DFT results

We ran ωB97X-D3(BJ) on gaseous GaF3(OMe2) (name: (dimethyl ether)trifluorogallium) and found that its zero-point energy is 2.430 eV.
When Sc_Al substitution at the Σ5 (210)[001] STGB in Cu3Au-type Al3Sc (solute concentration per unit boundary area: 0.89 nm⁻²) is calculated with RPBE (remark: not checked against measurements), the segregation energy from the same sort of site in bulk Al3Sc (negative if bound) (most stable site) is -0.52 eV.
When AlMe3 adsorbed on bare Si0.5Ge0.5(100), with buckled dimers (p(2×2)) (coverage 0.82 per nm², reacted: split into AlC2H6 (on Ge and Si) and CH3 (on Si), 1 Al-C bond opened) is calculated with r2SCAN+rVV10 (remark: one random arrangement of the alloy), the net Bader charge on the adsorbate's original atoms is -0.03 e and the vacuum level shift on adsorption is -0.76 eV.
We ran DFT (PBEsol) on Y-doped layered hexagonal AlN (16.7% of cation sites, layers held flat) (Al40Y8N48 SQS supercell, one configuration, coherent with wurtzite (0001) at +3% biaxial strain) (remark: not checked against measurements) and found that its lattice constant a is 3.327 Å and its lattice constant c is 4.464 Å.
We ran LAK on r2SCAN geometries on a Zn atom (bonded to 4 O at 1.96 to 2.26 Å) in InGaZnO4 (amorphous, low density, 5.53 g/cm³) (non-defective cell, melt-quench realization 4) (remark: such values missed their lab check; a learned potential made the glass) and found that its quadrupole coupling C_Q of ⁶⁷Zn is 30.9 MHz.
We ran CCSD(T)//ωB97X-D3(BJ) on the gas-phase dissociative ionization e⁻ + LiF → Li + F⁺ + 2 e⁻ (remark: not checked against measurements) and found that its thermochemical threshold energy at 0 K is 23.23 eV.
We ran ωB97M-V//PBE0-D3(BJ) on the gas-phase reaction GaCl2(NiPr2) → GaCl2(NHiPr) + propene (remark: not checked against measurements) and found that its activation enthalpy at 298 K (one step) is 294.5 kJ/mol, its Gibbs energy of activation at 298 K and 1 bar (one step) is 292 kJ/mol, its Gibbs energy of activation at 500 K and 1 bar (one step) is 291 kJ/mol and its Gibbs energy of activation at 700 K and 1 bar (one step) is 290 kJ/mol.
When the reaction HfCp(OMe)3 → Hf(C5H5)(OMe)2* + OMe* (HfCp(OMe)3 = (cyclopentadienyl)trimethoxohafnium) at a full inhibitor layer of acetic acid (bound by AcOH → C2H3O2* + ½ H2; 7.4 per nm²), less one molecule per cell, on bare W(110) (1.48 nm² cell) is calculated with optB88-vdW//r2SCAN+rVV10 (remark: not checked against measurements; from a constrained structure, not a true saddle; the inhibitors move aside, over an unknown barrier), the transition-state energy (relative to the separated reactants) is 3.18 eV, the activation barrier (from the adsorbed state) is 3.67 eV and the shift of the transition-state energy by the inhibitor (inhibited less uninhibited surface, each at its best site) is 6.00 eV.
When Pt in place of one Ti atom 4.2 Å below the Si-terminated C49-TiSi2(021) surface (axes a < c < b) is calculated with rev-vdW-DF2 (remark: the real surface would probably be partly covered by its own adatoms), the height of Pt above the clean surface's top atoms is -3.99 Å, the displacement of Pt from the lattice site is 0.58 Å, the distance from Pt to the nearest Si is 2.42 Å, the Bader charge of Pt is -1.32 e and the largest displacement of a host atom is 0.27 Å.
When SiHCl3 on partially silylated alpha-cristobalite SiO2(101) with 2.4 OSiMe3 and 2.4 OH per nm² (molecular adsorption, coverage 0.61 nm⁻²) is calculated with ωB97M-V//r2SCAN+rVV10 (remark: not checked against measurements; one of several forms of this termination), the adsorption energy (negative if bound) is -0.44 eV.
When BH2Cl* → BH2* + Cl* on Mo(321) is calculated with harmonic transition-state theory on RPBE//rev-vdW-DF2, the log10 of the forward rate constant in s⁻¹ (200 °C) is 12.8, the log10 of the forward rate constant in s⁻¹ (300 °C) is 12.9, the log10 of the forward rate constant in s⁻¹ (400 °C) is 12.9, the log10 of the backward rate constant in s⁻¹ (300 °C, per site at unit coverages) is -0.9 and the log10 of the reaction probability per collision from the gas (300 °C) is 0.0.
We ran r2SCAN meta-GGA on an O vacancy with added 2 H near the interface of amorphous Al2O3 on bixbyite In2O3(001) (2.4 Å into the bixbyite In2O3 from interface 1) (remark: one site in one model; the passivant doesn't stay bonded at the defect; a nearby site is lower; a lower state of another sort isn't counted; its depth differs with its charge; not checked against measurements) and found that its binding energy (positive if bound) relative to 2 free H atoms (Fermi level at the VBM of bixbyite In2O3) is 7.84 eV and its binding energy (positive if bound) relative to 2 free H atoms (Fermi level at mid-gap of bixbyite In2O3) is 6.18 eV.
When a top Zr atom (originally bonded to 6 O) carrying 1 dmae (the surface has 1 H on its O atoms; dmae = 2-dimethylaminoethoxide) on bare monoclinic ZrO2(-111) (1.33 nm² cell) is calculated with r2SCAN+rVV10, the Bader charge of the Zr atom is 2.69 e, the total Bader charge of the ligands is -0.63 e, the outward displacement of the Zr atom is 0.13 Å, the length of the Zr atom's shortest bond to the surface is 2.14 Å and the number of the Zr atom's remaining bonds to the surface is 6.
We ran HSE06 hybrid DFT on a near-interface Ga vacancy with added H in an amorphous HfO2/amorphous InGa3Zn2O8 stack (3.0 Å into the a-InGa3Zn2O8 from interface 1) (remark: one site in one model; includes a wider rearrangement of the stack; the passivant doesn't stay bonded at the defect; its depth differs with its charge; not checked against measurements) and found that its passivation reaction energy (negative if exothermic) exchanging atoms with H2 molecules (Fermi level at mid-gap of amorphous InGa3Zn2O8) is -2.21 eV.
We ran RPBE-D3//r2SCAN+rVV10 on hexafluorobutadiene adsorbed on AlN(0001), with NH2 on three in four of the top Al atoms and NH3 on the rest (coverage 1.00 per nm², reacted: split into C4HF5 (with H from the surface, on N) and F (unbound), 1 C-F bond opened) (remark: not checked against measurements; the slab has an unscreened polarization field; other products may be lower) and found that its reactive adsorption energy from the gas (negative if exothermic) is -2.12 eV.
When AB-type thermal ALD of TiAl (A = TiBr4, B = Al(C2H5)3) on the Al-terminated γ-TiAl(110) surface (doses: 10 Pa for 2 s then 100 Pa for 10 s, with 5 s purges) is calculated with a mean-field microkinetic model on r2SCAN+rVV10//rev-vdW-DF2 (worse than guessing on published processes) (remark: this model missed its lab check; saturation is unsure, as dense layers rebuild the surface; the slab's lower magnetic state isn't used; no growth of TiAl, with solid TiC favoured; that may be false, as this functional puts deposition too far uphill), the net Al growth per cycle (100 °C) is 0.00 atoms/nm² and the net Ti growth per cycle (100 °C) is 0.00 atoms/nm².
When an O atom (bonded to 3 Ga; 2.88 Å from the defect) at an O vacancy (charge 0; the missing O was bonded to 1 In and 2 Ga; nearest metals In at 1.5 Å, Ga at 1.8 Å, Ga at 2.5 Å, Ga at 3.4 Å and Ga at 3.7 Å) in amorphous InGaO_x (In/Ga = 1/5) is calculated with LAK on r2SCAN geometries (remark: such values missed their lab check; a learned potential made the glass), the quadrupole coupling C_Q of ¹⁷O is 5.31 MHz.
When the Re-decorated Mo(110)–bcc Ta(110) coincidence interface (A = 0.63 nm² per solute, coincidence lattice of 9:8 surface meshes, azimuthal rotation 19.5°, Ta strained by 1.1% and 1.1%) is calculated with r2SCAN meta-GGA (remark: not checked against measurements; an idealized interface, with no sites tried inside the Ta; an atom of the conductor has entered the other material), the free-surface segregation energy from a substitutional site in bulk Mo (negative if bound) (solute on the Ta fracture surface) is -0.26 eV.
When the splitting of CH2NH2* into CH2* and NH2* on the NiSi2(111) surface with silicon as the outermost layer is calculated with rev-vdW-DF2 (remark: not checked against measurements), the reaction energy (each species adsorbed separately) is -0.26 eV.
When N on O's site in amorphous In-Ga-Zn oxide (In:Ga:Zn = 2:1:3) (at an O site originally bonded to Ga at 1.89 Å, In at 2.09 Å, In at 2.19 Å, Fermi level at the conduction band minimum, against ½N2 and ½O2) is calculated with HSE06 (relaxed in HSE06) (remark: a learned potential made the glass; not checked against measurements, and a related check on crystals missed; one site in one model; may include the glass's own relaxation), the formation energy (charge +1) is 4.78 eV, the formation energy (charge 0) is 4.45 eV and the formation energy (charge -1) is 4.10 eV.
When atomic H adsorbed on hydroxylated α-Al2O3(1-102), with 4.1 terminal OH and 4.1 bridging OH per nm² (coverage 0.82 per nm²) is calculated with r2SCAN+rVV10, the net Bader charge on the adsorbate is 0.61 e, the vacuum level shift on adsorption is 0.37 eV and the magnitude of the adsorbate's Hirshfeld spin moment is 0.03 μB.
We ran r2SCAN meta-GGA on Al substituting for Ti at the coincidence interface of C54 TiSi2(001) with Ta-terminated WC-type TaN(0001) (area per solute 1.38 nm², commensurate at 7:19 surface cells, twist angle of 4.2°, in-plane strains of -1.2% and -1.8% in TaN, lattice axes labelled a < b < c) (remark: not checked against measurements; an idealized interface, with no sites tried inside the TaN; the host has moments that may be an artifact) and found that its segregation energy from a substitutional site in bulk TiSi2 (negative if bound) (most stable site) is -1.93 eV.
We ran vdW-DF2 on the C2H4/CoSi2(111) adsorption system, bare substrate with Si-Co-Si trilayer termination (molecular adsorption, coverage 0.91 nm⁻²) (remark: not checked against measurements; distant slab atoms move, so it may depend on the cell's size) and found that its adsorption energy (negative if bound) is -0.45 eV.
We ran scalar-relativistic r2SCAN on a pair of neutral Cu and Ga atoms in vacuum (lowest electronic state found, unrestricted calculation) and found that its net number of unpaired spins (1.3 Å apart) is 2, its net number of unpaired spins (1.4 Å apart) is 0.00, its net number of unpaired spins (1.5 Å apart) is 0.00, its net number of unpaired spins (1.6 Å apart) is 0.00, its net number of unpaired spins (1.8 Å apart) is 0.00 and its net number of unpaired spins (2 Å apart) is 0.00.